1. low-density amorphous InGaZnO4 (5.53 g/cm³), nearest metal to an H on metal at interstitial H (charge -1): HSE06 ΔSCF on r²SCAN geometries (remark: not checked against measurements; a learned potential made the glass; without the cell's charged background, about 0.2 eV higher per unit of positive charge; some sites include a lasting rearrangement of the glass; most sites probably have a lower form) site-averaged In 3d CLS (9 In sites, site BE minus mean In BE in the defect-free film) -0.25 eV, ΔEB(In 3d) relative to the In average in the defect-free film (minimum of 9 In sites) -0.73 eV, XPS binding-energy shift of In 3d from the indium average in the defect-free film (highest value among 9 sites where the probed atom is In) 0.00 eV, In 3d core-level shift (CLS) from the mean In 3d binding energy of the defect-free film, averaged over the 5 sites with 4 O and 1 H nearest neighbours -0.23 eV, In 3d core-level shift (CLS) from the mean In 3d binding energy of the defect-free film, averaged over the 4 sites with 5 O and 1 H nearest neighbours -0.28 eV, site-averaged Zn 2p CLS (15 Zn sites, site BE minus mean Zn BE in the defect-free film) -0.10 eV
2. In2O3 with an amorphous structure, In atom (neighbours O at 2.06, 2.11, 2.14 and 2.17 Å; H at 1.88 Å; nearest metal In at 3.17 Å; 1.88 Å from the defect) at an O vacancy holding two H (charge +2; as one H on metal and a hydroxyl; the missing O was bonded to 4 In; nearest metals In at 2.1 Å, In at 2.5 Å, In at 2.8 Å, In at 2.9 Å and In at 3.5 Å): LAK ΔSCF on r²SCAN geometries (remark: not checked against measurements; a learned potential made the glass; without the cell's charged background, about 0.2 eV higher per unit of positive charge) In 3d core-level binding energy shift relative to the In average in the defect-free film 0.30 eV
3. amorphous In-Ga-Zn oxide (In:Ga:Zn = 2:1:1), In atom (with a share of the trapped electrons; neighbours O at 2.08, 2.09 and 2.17 Å; nearest metal Zn at 2.86 Å; 1.47 Å from the defect) at an O vacancy (charge 0; the missing O was bonded to 1 In, 1 Ga and 2 Zn; nearest metals In at 1.5 Å, Ga at 1.8 Å, Zn at 1.8 Å, Zn at 2.8 Å and Ga at 3.7 Å): HSE06 ΔSCF on r²SCAN geometries (remark: not checked against measurements; a learned potential made the glass) In 3d core-level binding energy shift relative to the In average in the defect-free film -0.36 eV
4. amorphous In-Ga-Zn-O (In:Ga:Zn = 10:1:1), In atom (neighbours O at 2.01, 2.10, 2.11 and 2.20 Å; H at 1.99 Å; nearest metal In at 3.06 Å; 1.99 Å from the defect) at an O vacancy holding two H (charge +2; as one H on metal and a hydroxyl; the missing O was bonded to 4 In; nearest metals In at 2.1 Å, In at 2.2 Å, In at 2.3 Å, In at 2.3 Å and In at 3.4 Å): LAK ΔSCF on r²SCAN geometries (remark: not checked against measurements; a learned potential made the glass; without the cell's charged background, about 0.2 eV higher per unit of positive charge) In 3d core-level binding energy shift relative to the In average in the defect-free film 0.25 eV
5. amorphous oxide of In and Ga in the atomic ratio 1:2, In atom (with a share of the trapped electrons; neighbours O at 2.01, 2.10 and 2.22 Å; nearest metal Ga at 2.49 Å; 2.19 Å from the defect) at an O vacancy (charge 0; the missing O was bonded to 1 In and 2 Ga; nearest metals Ga at 1.6 Å, Ga at 1.8 Å, In at 2.2 Å, Ga at 3.2 Å and Ga at 3.5 Å): r²SCAN ΔSCF (remark: not checked against measurements; a learned potential made the glass) In 3d core-level binding energy shift relative to the In average in the defect-free film -0.25 eV
6. amorphous oxide of In and Ga in the atomic ratio 1:1, In atom (neighbours O at 2.06, 2.07, 2.10, 2.10 and 2.42 Å; nearest metal Ga at 3.02 Å; 3.28 Å from the defect) at interstitial H (charge +1; as a hydroxyl; nearest metals In at 2.7 Å, In at 2.7 Å, In at 2.7 Å, Ga at 3.0 Å and In at 3.3 Å): LAK ΔSCF on r²SCAN geometries (remark: not checked against measurements; a learned potential made the glass; without the cell's charged background, about 0.2 eV higher per unit of positive charge) In 3d core-level binding energy shift relative to the In average in the defect-free film 0.23 eV
7. amorphous oxide of In and Zn in the atomic ratio 1:1, In atom (with a share of the trapped electrons; neighbours O at 2.06, 2.20, 2.43 and 2.46 Å; nearest metal Zn at 2.79 Å; 1.67 Å from the defect) at an O vacancy (charge 0; the missing O was bonded to 1 In and 3 Zn; nearest metals In at 1.7 Å, Zn at 1.7 Å, Zn at 1.7 Å, Zn at 2.6 Å and Zn at 3.3 Å): HSE06 ΔSCF on r²SCAN geometries (remark: not checked against measurements; a learned potential made the glass) In 3d core-level binding energy shift relative to the In average in the defect-free film -0.14 eV
8. amorphous In-Ga-Zn oxide (In:Ga:Zn = 4:2:3), In atom (neighbours O at 2.07, 2.11, 2.12 and 2.13 Å; H at 1.89 Å; nearest metal In at 3.25 Å; 1.89 Å from the defect) at an O vacancy holding one H (charge +1; as H on metal; the missing O was bonded to 3 In and 1 Zn; nearest metals In at 2.1 Å, In at 2.3 Å, Zn at 2.4 Å, In at 2.7 Å and Zn at 3.1 Å): r²SCAN ΔSCF (remark: not checked against measurements; a learned potential made the glass; without the cell's charged background, about 0.2 eV higher per unit of positive charge) In 3d core-level binding energy shift relative to the In average in the defect-free film -0.08 eV
9. amorphous oxide of In and Ga in the atomic ratio 3:1, In atom (neighbours O at 2.06, 2.07, 2.11, 2.19 and 2.26 Å; nearest metal Ga at 3.04 Å), defect-free, quenched sample 4: r²SCAN ΔSCF (remark: not checked against measurements; a learned potential made the glass) In 3d core-level binding energy shift relative to the In average in the defect-free film 0.14 eV
10. zinc blende InP, oxygen substitutional on phosphorus (O_{P}), charge +1, atom: In with 1 O at 2.34 Å and 3 P at 2.57 Å, 2.3 Å from the defect: HSE06 ΔSCF on r²SCAN geometries (remark: such values missed their lab check, which had only other elements; one k-point can split like atoms by about 0.3 eV) binding-energy shift of the In 3d photoemission peak from its position in the defect-free material 0.72 eV
11. amorphous In-Ga-Zn-O (In:Ga:Zn = 5:1:3), In atom (with a share of the trapped electrons; neighbours O at 2.11, 2.20, 2.20, 2.22 and 2.49 Å; nearest metal In at 2.84 Å; 2.12 Å from the defect) at an O vacancy (charge 0; the missing O was bonded to 3 In and 1 Ga; nearest metals In at 2.0 Å, In at 2.1 Å, In at 2.3 Å, Ga at 2.6 Å and In at 3.5 Å): r²SCAN ΔSCF (remark: not checked against measurements; a learned potential made the glass; it may ionize in a larger cell) In 3d core-level binding energy shift relative to the In average in the defect-free film -0.35 eV
12. all-amorphous Al2O3-on-In3GaZn2O8 stack, In atom (bonded to 3 O at 2.11 to 2.21 Å and 1 Ga at 2.71 Å; 1.6 Å from the defect's centre; 1.0 Å into the amorphous In3GaZn2O8 from the interface) at an O vacancy (charge 0; 0.1 Å into the amorphous In3GaZn2O8 from the interface) in a stack: PBEsol ΔSCF on HSE06 geometries (remark: atoms' shifts narrowly missed their lab check; one small model of the interface; not converged with the cell's size) In 3d binding energy shift relative to the average inside the defect-free amorphous In3GaZn2O8 0.24 eV, initial-state contribution to the In 3d core-level shift relative to the mean line position inside defect-free amorphous In3GaZn2O8 0.49 eV, screening contribution to the In 3d binding-energy shift with respect to the average inside the a-In3GaZn2O8 without the defect -0.25 eV
13. amorphous In-Ga-Zn-O (In:Ga:Zn = 4:1:1), In atom (neighbours O at 2.06, 2.08, 2.09, 2.23 and 2.24 Å; nearest metal Zn at 3.21 Å; 2.33 Å from the defect) at an O vacancy (charge +2; the missing O was bonded to 2 In, 1 Ga and 1 Zn; nearest metals Ga at 2.3 Å, In at 2.3 Å, In at 2.5 Å, Zn at 2.7 Å and In at 3.6 Å): LAK ΔSCF on r²SCAN geometries (remark: not checked against measurements; a learned potential made the glass; includes a lasting rearrangement of the glass; without the cell's charged background, about 0.2 eV higher per unit of positive charge) In 3d core-level binding energy shift relative to the In average in the defect-free film 0.03 eV
14. amorphous In-Ga-Zn-O (In:Ga:Zn = 2:1:3), In atom (with a share of the trapped electrons; neighbours O at 2.15, 2.31, 2.35 and 2.40 Å; nearest metal Zn at 2.76 Å; 4.5 Å from the defect) at interstitial H (charge -1; as a hydroxyl; nearest metals Zn at 2.4 Å, Zn at 2.6 Å, In at 2.7 Å, In at 2.7 Å and Zn at 2.8 Å): HSE06 ΔSCF on r²SCAN geometries (remark: not checked against measurements; a learned potential made the glass; it may ionize in a larger cell; metals trap two of the electrons, and in HSE06 such forms are almost never as stable as charge +1; includes a lasting rearrangement of the glass; without the cell's charged background, about 0.2 eV higher per unit of positive charge) In 3d core-level binding energy shift relative to the In average in the defect-free film -0.71 eV
15. all-amorphous HfO2-on-In2O3 stack, In atom (bonded to 4 O at 2.06 to 2.31 Å and 1 N at 2.13 Å; bonded to the added N; 2.4 Å into the amorphous In2O3 from the interface) at an O vacancy with added NH (charge +2; 1.3 Å into the amorphous In2O3 from the interface) in a stack: PBEsol ΔSCF on HSE06 geometries (remark: atoms' shifts narrowly missed their lab check; one small model of the interface; includes a wider rearrangement of the stack) In 3d binding energy shift relative to the average inside the defect-free amorphous In2O3 0.03 eV, initial-state contribution to the In 3d core-level shift relative to the mean line position inside defect-free amorphous In2O3 0.05 eV, screening contribution to the In 3d binding-energy shift with respect to the average inside the a-In2O3 without the defect -0.02 eV
16. amorphous In-Ga-Zn-O (In:Ga:Zn = 1:1:2), In atom (with a share of the trapped electrons; neighbours O at 2.10, 2.10, 2.19 and 2.21 Å; nearest metal In at 2.78 Å; 2.6 Å from the defect) at an O vacancy holding one H (charge -1; as H on metal; the missing O was bonded to 3 In and 1 Zn; nearest metals Zn at 1.9 Å, In at 2.2 Å, In at 2.6 Å, In at 3.1 Å and Zn at 3.7 Å): HSE06 ΔSCF on r²SCAN geometries (remark: not checked against measurements; a learned potential made the glass; metals trap two of the electrons, and in HSE06 such forms are almost never as stable as charge +1; includes a lasting rearrangement of the glass; without the cell's charged background, about 0.2 eV higher per unit of positive charge) In 3d core-level binding energy shift relative to the In average in the defect-free film 0.02 eV